Calculated properties

r²SCAN run on Hf1 Mg1 Pt2 (Cmcm) finished: ωp = 5.79 eV, rms electron group velocity at EF = 6.78 ×10⁵ m/s, product of resistivity and mean free path = 10.5 ×10⁻¹⁶ Ω m², plasma frequency along the direction where it is lowest = 5.69 eV, largest principal value of ωp = 5.89 eV, ρλ along the most favorable axis = 10.2 ×10⁻¹⁶ Ω m²
r²SCAN run on Mg1 Pd1 Zn4 (F-43m) finished: ωp = 4.01 eV, rms electron group velocity at EF = 7.35 ×10⁵ m/s, product of resistivity and mean free path = 23.0 ×10⁻¹⁶ Ω m²
r2SCAN+rVV10 run on Au2 N2 Sr5 (C2/m) finished: ωp = 1.77 eV, rms electron group velocity at EF = 3.31 ×10⁵ m/s, product of resistivity and mean free path = 57.8 ×10⁻¹⁶ Ω m², plasma frequency along the direction where it is lowest = 1.49 eV, largest principal value of ωp = 2.17 eV, ρλ along the most favorable axis = 37.2 ×10⁻¹⁶ Ω m²
r²SCAN run on Au1 C2 Sn1 Zr4 (P-6m2) finished: ωp = 3.61 eV, rms electron group velocity at EF = 3.84 ×10⁵ m/s, product of resistivity and mean free path = 17.1 ×10⁻¹⁶ Ω m², plasma frequency along the direction where it is lowest = 2.42 eV, largest principal value of ωp = 4.07 eV, ρλ along the most favorable axis = 14.1 ×10⁻¹⁶ Ω m²
r²SCAN run on Ga5 La5 Zn2 (C2/m) finished: ωp = 2.45 eV, rms electron group velocity at EF = 3.22 ×10⁵ m/s, product of resistivity and mean free path = 28.4 ×10⁻¹⁶ Ω m², plasma frequency along the direction where it is lowest = 2.08 eV, largest principal value of ωp = 2.64 eV, ρλ along the most favorable axis = 25.6 ×10⁻¹⁶ Ω m²
r²SCAN run on LaAuZn2 (F-43m) finished: ωp = 4.24 eV, rms electron group velocity at EF = 5.81 ×10⁵ m/s, product of resistivity and mean free path = 16.9 ×10⁻¹⁶ Ω m²
r2SCAN+rVV10 run on Ba5 Bi1 I5 (C2/m) finished: ωp = 2.53 eV, rms electron group velocity at EF = 5.23 ×10⁵ m/s, product of resistivity and mean free path = 42.0 ×10⁻¹⁶ Ω m², plasma frequency along the direction where it is lowest = 1.99 eV, largest principal value of ωp = 3.00 eV, ρλ along the most favorable axis = 30.7 ×10⁻¹⁶ Ω m²
r²SCAN run on B4 Rh4 Tm1 (P4₂/nmc) finished: ωp = 3.79 eV, rms electron group velocity at EF = 3.71 ×10⁵ m/s, product of resistivity and mean free path = 13.8 ×10⁻¹⁶ Ω m², plasma frequency along the direction where it is lowest = 3.38 eV, largest principal value of ωp = 3.98 eV, ρλ along the most favorable axis = 13.0 ×10⁻¹⁶ Ω m²
r²SCAN run on PuNi3-type ThFe₃ (R-3m) finished: ωp = 2.92 eV, rms electron group velocity at EF = 2.43 ×10⁵ m/s, product of resistivity and mean free path = 15.9 ×10⁻¹⁶ Ω m², plasma frequency along the direction where it is lowest = 2.84 eV, largest principal value of ωp = 3.06 eV, ρλ along the most favorable axis = 15.4 ×10⁻¹⁶ Ω m²
r²SCAN run on CaRhGa3 (I4mm) finished: ωp = 5.74 eV, rms electron group velocity at EF = 6.86 ×10⁵ m/s, product of resistivity and mean free path = 10.9 ×10⁻¹⁶ Ω m², plasma frequency along the direction where it is lowest = 5.37 eV, largest principal value of ωp = 5.92 eV, ρλ along the most favorable axis = 10.3 ×10⁻¹⁶ Ω m²
r²SCAN run on Hf1 Zr3 (Pmm2) finished: ωp = 3.88 eV, rms electron group velocity at EF = 4.43 ×10⁵ m/s, product of resistivity and mean free path = 15.5 ×10⁻¹⁶ Ω m², plasma frequency along the direction where it is lowest = 3.84 eV, largest principal value of ωp = 3.90 eV, ρλ along the most favorable axis = 13.7 ×10⁻¹⁶ Ω m²
r2SCAN+rVV10 run on Cr1 Te4 Ti1 (C2/m) finished: ωp = 3.13 eV, rms electron group velocity at EF = 5.36 ×10⁵ m/s, product of resistivity and mean free path = 28.6 ×10⁻¹⁶ Ω m², plasma frequency along the direction where it is lowest = 2.30 eV, largest principal value of ωp = 3.73 eV, ρλ along the most favorable axis = 20.0 ×10⁻¹⁶ Ω m²
r²SCAN run on Al1 W3 (Cmmm) finished: ωp = 5.36 eV, rms electron group velocity at EF = 6.56 ×10⁵ m/s, product of resistivity and mean free path = 11.8 ×10⁻¹⁶ Ω m², plasma frequency along the direction where it is lowest = 4.50 eV, largest principal value of ωp = 5.95 eV, ρλ along the most favorable axis = 10.0 ×10⁻¹⁶ Ω m²
r²SCAN run on A15 Nb₃Pt (Pm-3n) finished: ωp = 2.72 eV, rms electron group velocity at EF = 1.84 ×10⁵ m/s, product of resistivity and mean free path = 13.8 ×10⁻¹⁶ Ω m²
r²SCAN run on Ba1 Cu1 Mn1 Se3 (Cmcm) finished: ωp = 1.64 eV, rms electron group velocity at EF = 2.22 ×10⁵ m/s, product of resistivity and mean free path = 43.2 ×10⁻¹⁶ Ω m², plasma frequency along the direction where it is lowest = 1.38 eV, largest principal value of ωp = 1.92 eV, ρλ along the most favorable axis = 32.5 ×10⁻¹⁶ Ω m²
r²SCAN run on Cr1 Se3 U1 (Pnma) finished: ωp = 0.84 eV, rms electron group velocity at EF = 1.16 ×10⁵ m/s, product of resistivity and mean free path = 87.9 ×10⁻¹⁶ Ω m², plasma frequency along the direction where it is lowest = 0.74 eV, largest principal value of ωp = 0.98 eV, ρλ along the most favorable axis = 70.0 ×10⁻¹⁶ Ω m²